Formula  Case  Theory  Remark  Result
F on O's site in amorphous Ga-Zn oxide (Ga:Zn = 5:1)  at an O site originally bonded to Ga at 1.82 Å, Ga at 1.84 Å, Ga at 1.95 Å, Fermi level at the conduction band minimum, against ½F2 and ½O2  HISS  a learned potential made the glass; not checked against measurements; one site in one model; may include the glass's own relaxation; includes a lasting rearrangement of the glass  E_form, charge state +1 0.18 eV
CH2 adsorbed on Mo(110) precovered with 1.8 CH2CHCHCH2 per nm²  1.12 nm² cell  r2SCAN+rVV10//rev-vdW-DF2  the same calculation in rev-vdW-DF2 missed its lab check on clean surfaces; the layer has a lower arrangement that the search missed  reaction energy of formation from gaseous CH₄ and gaseous H₂ 0.19 eV; weakening of adsorption relative to the clean surface (positive if weaker) 0.00 eV
adsorbed IrF on Ir(111) with preadsorbed B at 23.3 atoms/nm²  periodic surface cell of 1.03 square nanometres  rev-vdW-DF2  this method missed its lab check on clean surfaces; the surface itself rearranges; the search may have missed a lower arrangement of the layer  energy of formation from Ir(s), HF(g) and H₂(g) -0.57 eV; weakening of adsorption relative to the clean surface (positive if weaker) -1.27 eV
atomic O coadsorbed with Cp on Ru(101̄5) (Cp preadsorbed at 1.8 per nm²)  periodic surface cell of 1.69 square nanometres  r2SCAN+rVV10//rev-vdW-DF2  the same calculation in rev-vdW-DF2 missed its lab check on clean surfaces  reaction energy of formation from gaseous H₂O and gaseous H₂ -0.95 eV
amorphous indium zinc oxide (1:5 In:Zn) with one O replaced by F  mean over sites, Fermi level at the conduction band minimum, against ½F₂ and ½O₂  HSE06 (relaxed in HSE06)  a learned potential made the glass; not checked against measurements  E_form, charge state +1 -1.26 eV
amorphous gallium zinc oxide (2:1 Ga:Zn) with one O replaced by F  O site, pre-defect bonds 1.83/1.84 Å to Ga and 2.02 Å to Zn, EF = EC, vs. ½F₂ and ½O₂  HISS  a learned potential made the glass; not checked against measurements; one site in one model  E_form, charge state +1 0.29 eV; E_form, charge state -1 1.09 eV
vacant O site in amorphous In–Sb oxide (In:Sb = 5:1)  mean over sites, EF = Ec, versus ½O₂  HSE06 (relaxed in HSE06)  a learned potential made the glass; not checked against measurements; some of its traps are shallow in r2SCAN, and may ionise in a larger cell; at some sites another trap is over 1 eV lower  E_form, charge state 0 3.04 eV
SiH3SiH adsorbed on Ni/Si-terminated NiSi(010) (axes b < a < c)  -  optB88-vdW//rev-vdW-DF2  the same calculation in rev-vdW-DF2 missed its lab check  reaction energy of formation from gaseous SiH₄ and gaseous H₂ -1.44 eV